{"compound": "dried amorphous SiO₂ surface exposing strained Si sites (free OH density 1.4 nm⁻²)", "system": "MoCl5 adsorbed on a full inhibitor layer of aniline (bound by aniline → C6H6N* + H*; 1.4 per nm²), less one molecule per cell,, 1.45 nm² supercell, gas pressure 10 Pa", "method": "transition-state theory on rev-vdW-DF2//r²SCAN+rVV10", "remark": "not checked against measurements; one patch of a glass that a learned potential made; the slab has a lower form; with estimated vibrations", "log10 of the equilibrium site occupancy (fraction of sites) by the intact molecule at 400 °C, neglecting reactions": -8.9}
{"compound": "hydroxylated m-HfO₂(1̄11) (2.3 terminal OH/nm², 2.3 bridging OH/nm²)", "system": "reaction HfCl4 → HfCl3* + Cl*, supercell area of 1.31 nm²", "method": "r²SCAN+rVV10", "remark": "other bonds change too", "interatomic distance across the newly formed Hf–O bond in the relaxed product [angstrom]": 2.24, "interatomic distance across the newly formed Cl–Hf bond in the relaxed product [angstrom]": 2.44}